Computed values

Within r²SCAN+rVV10, Bi$_2$InNaK$_2$ (space group Ibam, No. 72) is found to have a crystallographic density D$_x$ of 4.94 g/cm^3, an energy relative to competing phases of -37 meV per atom and a crystal binding energy relative to isolated atoms of 2.30 eV per atom.

Within DFT (r2SCAN), MoSc$_2$C$_3$ (space group C2/m, No. 12) is found to have a crystallographic density D$_x$ of 5.35 g/cm^3, a crystal binding energy relative to isolated atoms of 6.58 eV per atom and a total density of states (TDOS) at E$_F$ of 0.173 per eV per atom.

Within DFT (r2SCAN), TiZr$_5$Hf$_6$Ba$_{12}$O$_{36}$ (space group P-3m1, No. 164) is found to have a crystallographic density D$_x$ of 7.23 g/cm^3, an energy relative to competing phases of 2 meV per atom and a crystal binding energy relative to isolated atoms of 6.91 eV per atom.

Within DFT (r2SCAN), GaAl6Sb7 (space group R3m) is found to have a crystallographic density D$_x$ of 4.38 g/cm^3, an energy relative to competing phases of 0 meV per atom and a crystal binding energy relative to isolated atoms of 3.28 eV per atom.

Be$_2$Ta$_4$C$_5$ (space group P-3m1, No. 164) was studied in DFT (r2SCAN), where its crystallographic density D$_x$ equals 12.12 g/cm^3, its energy relative to competing phases equals 19 meV per atom, its crystal binding energy relative to isolated atoms equals 7.61 eV per atom and its total density of states (TDOS) at E$_F$ equals 0.20 per eV per atom.

PbCa$_2$NaSe$_3$Br (space group Pmmm, No. 47) was studied in DFT (r2SCAN), where its crystallographic density D$_x$ equals 4.77 g/cm^3, its energy relative to competing phases equals 111 meV per atom and its crystal binding energy relative to isolated atoms equals 3.79 eV per atom.

Within DFT (r2SCAN), NiCaH$_3$ (space group Pm-3m, No. 221) is found to have a crystallographic density D$_x$ of 3.94 g/cm^3, an energy relative to competing phases of -22 meV per atom, a crystal binding energy relative to isolated atoms of 3.27 eV per atom and a total density of states (TDOS) at E$_F$ of 0.16 per eV per atom.

Within DFT (r2SCAN), Zn$_2$Ru$_3$NiTa$_2$ (space group Pn-3m, No. 224) is found to have a crystallographic density D$_x$ of 12.54 g/cm^3, an energy relative to competing phases of 38 meV per atom, a crystal binding energy relative to isolated atoms of 5.65 eV per atom and a total density of states (TDOS) at E$_F$ of 0.42 per eV per atom.

Within DFT (r2SCAN), Co$_8$Mn$_3$Si$_5$ (space group Pm-3m, No. 221) is found to have a crystallographic density D$_x$ of 7.47 g/cm^3, an energy relative to competing phases of 5 meV per atom, a crystal binding energy relative to isolated atoms of 4.89 eV per atom and a total density of states (TDOS) at E$_F$ of 0.19 per eV per atom.

MoBO3 (space group R-3c) was studied in DFT (PBEsol), where its crystallographic density D$_x$ equals 5.25 g/cm^3 and its energy relative to competing phases equals 247 meV per atom.

Within r²SCAN+U, SnNiSi$_2$O$_7$ (space group C2, No. 5) is found to have a crystallographic density D$_x$ of 4.66 g/cm^3 and an energy relative to competing phases of 42 meV per atom.

NbTi$_2$C$_3$ (space group P-3m1, No. 164) was studied in DFT (r2SCAN), where its crystallographic density D$_x$ equals 5.91 g/cm^3, its energy relative to competing phases equals 10 meV per atom, its crystal binding energy relative to isolated atoms equals 7.33 eV per atom and its total density of states (TDOS) at E$_F$ equals 0.26 per eV per atom.

In experiments on FeNaO2 (Pna21), the density is 3.36 g/cm³ (β, orthorhombic, calculated from X-ray cell). β-FeNaO$_2$ was studied in r²SCAN+U, where its crystallographic density D$_x$ equals 3.39 g/cm^3 and its energy relative to competing phases equals -53 meV per atom.

Within r²SCAN+rVV10, Rb2Cu2TiTe4 (space group P42/mcm) is found to have a crystallographic density D$_x$ of 5.24 g/cm^3, an energy relative to competing phases of -50 meV per atom and a crystal binding energy relative to isolated atoms of 3.59 eV per atom.

MgCu$_2$GeO$_4$ (space group C2/m, No. 12) was studied in DFT (r2SCAN), where its crystallographic density D$_x$ equals 5.48 g/cm^3, its energy relative to competing phases equals 25 meV per atom and its crystal binding energy relative to isolated atoms equals 4.73 eV per atom.

Within DFT (r2SCAN), In$_{11}$S$_{16}$ (space group R-3m, No. 166) is found to have a crystallographic density D$_x$ of 4.56 g/cm^3, a crystal binding energy relative to isolated atoms of 3.48 eV per atom and a total density of states (TDOS) at E$_F$ of 0.035 per eV per atom.

Within DFT (r2SCAN), Ag2InAlTe4 (space group I-4) is found to have a crystallographic density D$_x$ of 5.56 g/cm^3, an energy relative to competing phases of 0 meV per atom and a crystal binding energy relative to isolated atoms of 3.01 eV per atom.

Hf$_4$S (space group P2/c, No. 13) was studied in DFT (r2SCAN), where its crystallographic density D$_x$ equals 11.75 g/cm^3, its energy relative to competing phases equals 79 meV per atom, its crystal binding energy relative to isolated atoms equals 6.36 eV per atom and its total density of states (TDOS) at E$_F$ equals 0.52 per eV per atom.

Within DFT (r2SCAN), RhNi$_2$Mn$_3$ (space group P-3m1, No. 164) is found to have a crystallographic density D$_x$ of 8.19 g/cm^3, an energy relative to competing phases of -10 meV per atom, a crystal binding energy relative to isolated atoms of 4.43 eV per atom and a total density of states (TDOS) at E$_F$ of 0.14 per eV per atom.

Within DFT (r2SCAN), Be$_3$BaO$_4$ (space group P-62c, No. 190) is found to have a crystallographic density D$_x$ of 4.39 g/cm^3, an energy relative to competing phases of 9 meV per atom and a crystal binding energy relative to isolated atoms of 6.04 eV per atom.

Within DFT (r2SCAN), AlY$_4$S$_3$ (space group Pm-3m, No. 221) is found to have a crystallographic density D$_x$ of 4.39 g/cm^3, an energy relative to competing phases of 46 meV per atom and a total density of states (TDOS) at E$_F$ of 0.25 per eV per atom.

YLa$_2$Si$_6$N$_{11}$ (space group P4bm, No. 100) was studied in DFT (r2SCAN), where its crystallographic density D$_x$ equals 4.65 g/cm^3, its energy relative to competing phases equals -4 meV per atom and its crystal binding energy relative to isolated atoms equals 6.17 eV per atom.

Within r²SCAN+rVV10, In$_3$Br$_4$ (space group Pm-3m, No. 221) (no spin) is found to have a crystallographic density D$_x$ of 4.71 g/cm^3, a crystal binding energy relative to isolated atoms of 2.65 eV per atom and a total density of states (TDOS) at E$_F$ of 0.367 per eV per atom.

Within r²SCAN+rVV10, LiNaTe (space group Pnma, No. 62) is found to have a crystallographic density D$_x$ of 3.62 g/cm^3, an energy relative to competing phases of -25 meV per atom and a crystal binding energy relative to isolated atoms of 2.92 eV per atom.

CuHgGaTe3 (space group Cm) was studied in DFT (r2SCAN), where its crystallographic density D$_x$ equals 6.65 g/cm^3, its energy relative to competing phases equals 13 meV per atom and its crystal binding energy relative to isolated atoms equals 2.62 eV per atom.

Within DFT (r2SCAN), Ti$_2$LaSrO$_5$N (space group Pc, No. 7) is found to have a crystallographic density D$_x$ of 5.70 g/cm^3, an energy relative to competing phases of 11 meV per atom and a crystal binding energy relative to isolated atoms of 6.62 eV per atom.

Within r²SCAN+rVV10, PbNb$_6$Te (space group P4/nmm, No. 129) is found to have a crystallographic density D$_x$ of 8.85 g/cm^3, an energy relative to competing phases of 34 meV per atom, a crystal binding energy relative to isolated atoms of 5.85 eV per atom and a total density of states (TDOS) at E$_F$ of 0.94 per eV per atom.

Within DFT (r2SCAN), GaZn$_2$Y (space group Cmcm, No. 63) is found to have a crystallographic density D$_x$ of 6.36 g/cm^3, an energy relative to competing phases of 31 meV per atom, a crystal binding energy relative to isolated atoms of 2.99 eV per atom and a total density of states (TDOS) at E$_F$ of 0.42 per eV per atom.

Within MS2, SnZrO$_3$ (space group R-3, No. 148) is found to have a crystallographic density D$_x$ of 4.65 g/cm^3.

YTe$_2$ (space group P4/nmm, No. 129) was studied in DFT (r2SCAN), where its crystallographic density D$_x$ equals 6.49 g/cm^3, its energy relative to competing phases equals 71 meV per atom, its crystal binding energy relative to isolated atoms equals 4.23 eV per atom and its total density of states (TDOS) at E$_F$ equals 0.16 per eV per atom.

YPt3O6 (space group Cmmm) was studied in DFT (PBEsol), where its crystallographic density D$_x$ equals 10.54 g/cm^3, its energy relative to competing phases equals 111 meV per atom and its total density of states (TDOS) at E$_F$ equals 0.37 per eV per atom.

Within DFT (r2SCAN), CaAg6 (space group I4/mmm) is found to have a crystallographic density D$_x$ of 8.31 g/cm^3, an energy relative to competing phases of 9 meV per atom, a crystal binding energy relative to isolated atoms of 2.89 eV per atom and a total density of states (TDOS) at E$_F$ of 0.33 per eV per atom.